Simulation summary

OH-terminated amorphous SiO2 (4.1 OH nm⁻²), C atom (in a molecule with no bond to the surface; bonded to 2 H and 2 C; C-C 1.52 Å) of intact adsorbed butanal, surface coverage 0.69 nm⁻² by PBEsol ΔSCF on r2SCAN+rVV10 geometries (remark: not checked against measurements; one small patch, and a learned potential made the glass; the surface is metastable, as it has a lower form; at best metastable, as a reacted form is lower) => core-level C 1s binding-energy shift (relative to C bonded to 2 H and 2 C in gaseous butanal, 1.52 and 1.52 Å from its heavy neighbours) -0.49 eV
OH-terminated amorphous HfO2 (6.7 OH nm⁻²), C atom (bonded to 3 H and Al; 0.2 Å below the adsorbate-free surface's top heavy atom) of intact adsorbed AlMe2(OiPr), surface coverage 0.84 nm⁻² by PBEsol ΔSCF on r2SCAN+rVV10 geometries (remark: not checked against measurements; one small patch, and a learned potential made the glass) => shift in C 1s binding energy from that of C bonded to 3 H and Al in dimethylaluminum isopropoxide (DMAI) vapor -1.81 eV
Si(100)-(2×1), with one NH2 and one H on each dimer, and every NH2 on the same side of the row, C atom (in C5H8O2; bonded to O and 2 C, and to Si of the surface) of reacted acetylacetone (enol) (inserted into a surface Si-Si bond), coverage 0.85 per nm² by PBEsol ΔSCF on r2SCAN+rVV10 geometries (remark: not checked against measurements; other products may be lower) => C 1s BE relative to C coordinated to O and 2 C in acetylacetone vapor (1.25, 1.43 and 1.50 Å from the adjacent heavy atoms) -2.54 eV
bare non-crystalline InGaZnO4, C atom (bonded to O and Co; C-O 1.14 Å, C-Co 1.76 Å; one of 5 alike) of intact adsorbed dicobalt hexacarbonyl tert-butylacetylene, surface coverage 0.86 nm⁻² by HSE06 ΔSCF on r2SCAN+rVV10 geometries (remark: not checked against measurements; one small patch, and a learned potential made the glass; less sure, as electrons probably drifted into a level that the hole pulls down) => core-level C 1s binding-energy shift (relative to C bonded to O and Co in gaseous CCTBA) -0.02 eV
adsorbate-free Ir(111), C atom (in C4CrO4; bonded to O and Cr; one of 3 alike) of reacted Cr(CO)6 (split into C4CrO4 (on Ir) and 2 × CO (on Ir)), surface coverage 0.98 nm⁻² by r2SCAN ΔSCF on r2SCAN+rVV10 geometries (remark: not checked against measurements; other products may be lower) => binding-energy shift ΔEb of the C 1s photoemission peak after adding the work function of the surface without adsorbates, taking C attached to O and Cr in gas-phase Cr(CO)6 as zero -2.69 eV, initial-state part of the C 1s shift (relative to C bonded to O and Cr in gaseous Cr(CO)6, after adding the adsorbate-free surface's work function) -0.04 eV, final-state (screening) part of the C 1s shift (relative to C bonded to O and Cr in gaseous Cr(CO)6, after adding the adsorbate-free surface's work function) -2.65 eV
amorphous Al2O3 with 7.2 OH per nm², C atom (in a molecule with no bond to the surface; bonded to 3 H and Si; C-Si 1.84 Å) of intact adsorbed SiMe3Cl, coverage 0.90 per nm² by HSE06 ΔSCF on r2SCAN+rVV10 geometries (remark: not checked against measurements; one small patch, and a learned potential made the glass; the surface is metastable, as it has a lower form; at best metastable, as a reacted form is lower) => ΔBE(C 1s) vs. C bonded to 3 H and 1 Si in Me3SiCl(g) -1.59 eV
(110) surface of molybdenum with a 2×1 superstructure of oxygen in threefold hollows at half-monolayer coverage, C atom (in C5HF6O2; bonded to O and 2 C; one of 2 alike) of reacted hexafluoroacetylacetone (enol) (split into C5HF6O2 (on Mo) and H (on O)), surface coverage 0.89 nm⁻² by r2SCAN ΔSCF on r2SCAN+rVV10 geometries (remark: not checked against measurements; other products may be lower) => core-level C 1s binding-energy shift (relative to C bonded to O and 2 C in gaseous Hhfac, 1.31, 1.36 and 1.52 Å from its heavy neighbours, after adding the adsorbate-free surface's work function) -4.51 eV, initial-state part of the C 1s shift (relative to C bonded to O and 2 C in gaseous Hhfac, 1.31, 1.36 and 1.52 Å from its heavy neighbours, after adding the adsorbate-free surface's work function) -0.84 eV, final-state (screening) part of the C 1s shift (relative to C bonded to O and 2 C in gaseous Hhfac, 1.31, 1.36 and 1.52 Å from its heavy neighbours, after adding the adsorbate-free surface's work function) -3.67 eV
adsorbate-free Ru(0001), C atom (in C10H24N3W; bonded to 3 H and N; one of 2 alike) of reacted W(NtBu)2(NMe2)2 (split into C10H24N3W (on Ru) and C2H6N (on Ru)), surface coverage 0.63 nm⁻² by PBEsol ΔSCF on r2SCAN+rVV10 geometries (remark: not checked against measurements; other products may be lower) => core-level C 1s binding-energy shift (relative to C bonded to 3 H and N in gaseous W(NtBu)2(NMe2)2, after adding the adsorbate-free surface's work function) -0.25 eV